At the DFT-PBE level, CsLaBi in I4/mmm shows a crystal density of 5.620 g/cc, an avg. NN distance rNN of 3.634 Å, a lattice parameter a of 5.286 Å, a unit-cell parameter c of 20.34 Å and a mean distance d_avg of the 13 nearest atoms from the Cs site of 4.399 Å.